DFT results

crystal	method	remark	E_ads at the step foot (vs. free atom, negative = bound) [eV]
single Cu adatom at an Ti-substituted B-type step of Cu(111), with every second edge atom replaced by Ti	r2SCAN+rVV10	this method missed its lab check on metal adatoms; the slab's magnetism may be an artefact; the added element's arrangement is assumed	-3.929
single Ru adatom at a B-type step on Ru(0001)	RPBE	the same calculation in r2SCAN+rVV10 missed its lab check on metal adatoms; functionals disagree on its spin	-5.205
a single Rh adatom at a B step (with a triangular microfacet), with Al in every second site of its edge, of Rh(111)	GGA-PBEsol	the same calculation in r2SCAN+rVV10 missed its lab check on metal adatoms; the adatom is metastable, as it's lower once it enters or rearranges the surface; the added element's arrangement is assumed	-5.962
single Ir adatom at an W-substituted B-type step of Ir(111), with every second edge atom replaced by W	RPBE	the same calculation in r2SCAN+rVV10 missed its lab check on metal adatoms; the added element's arrangement is assumed	-6.048
homoepitaxial Mo adatom at a close-packed step of Mo(110), Ti solute atoms sitting in every other site of the step edge	GGA-PBEsol	the same calculation in r2SCAN+rVV10 missed its lab check on metal adatoms; the adatom is metastable, as it's lower once it enters or rearranges the surface; the added element's arrangement is assumed	-6.662
Pd/W(110), single adatom at a close-packed step	RPBE	the same calculation in r2SCAN+rVV10 missed its lab check on metal adatoms	-4.133
single Cu adatom at an A step (with a square microfacet) of fcc Co(111)	RPBE	the same calculation in r2SCAN+rVV10 missed its lab check on metal adatoms	-3.077